HSE06 predicts that N on C's site near the interface of SiO2 on 4H-SiC(11-20) (2.4 Å into the 4H-SiC from interface 1) (remark: one site in one model; shallow levels aren't counted) has a stable charge with the Fermi level at the VBM of 4H-SiC of 1 e and a stable charge with the Fermi level at the CBM of 4H-SiC of -1 e.